Q: What does DFT (r2SCAN) give for Ti4VC5 (I4/m, no. 87)?
A: The density is 5.10 g/cm³, the cohesive energy is 7.04 eV/atom and the states at Fermi level is 0.261 per eV per atom.

Q: What does DFT (r2SCAN) give for CsRbGa2TaO5(AsO4) (P21, no. 4)?
A: The electronic permittivity by r2SCAN is 3.22.

Task: estimate the DFT (r2SCAN) result for CoPtP4(11-1) surface (P21/c, no. 14) (nonmagnetic calculation).
Answer: work function 5.05 eV

Q: What does DFT (r2SCAN) give for Ga2Ge2As (I41/amd, no. 141)?
A: The spin polarisation of the current, negative for the minority spin is 0.00 %, the lowest plasma frequency of any direction is 2.12 eV, the highest plasma frequency of any direction is 3.96 eV, the resistivity times mean free path is 26.1 10⁻¹⁶ Ω m², the resistivity times mean free path, along the best axis is 21.1 10⁻¹⁶ Ω m² and the resistivity times mean free path, along the worst axis is 49.3 10⁻¹⁶ Ω m².

Task: estimate the DFT (r2SCAN) result for Li3Sc3Mo4S14 (P1, no. 1).
Answer: bulk modulus 40 GPa

Q: What does r2SCAN+U give for Nb2MoO3 (P4/mmm)?
A: The formation energy is -1.95 eV/atom.

Q: What does r2SCAN+rVV10 give for Li2Zn2InGa5As8 (Pmm2)?
A: The density is 5.24 g/cm³, the energy above competing phases is 24 meV/atom and the cohesive energy is 3.18 eV/atom.

Q: What does DFT (r2SCAN) give for Cu2MgTe2(100) surface (Fdd2, no. 43) (remark: perhaps lowered by a distortion)?
A: The surface energy is 0.27 J/m2.

Q: What does DFT (r2SCAN) give for the (120) surface of PdPt7S8 (P-4) (remark: may be polar)?
A: The surface energy is 1.13 J/m2.

Q: What does DFT (r2SCAN) give for Li2SiO3 (C2/m, no. 12)?
A: The magnetic moment is 0.00 μB/atom.

Task: estimate the DFT (r2SCAN) result for the (010) surface of NaAl4W3Re4O27 (Pmc21).
Answer: work function 5.53 eV

Q: What does r2SCAN+U give for NiCr2O7 (Cmcm)?
A: The volume is 15.8 Å³/atom.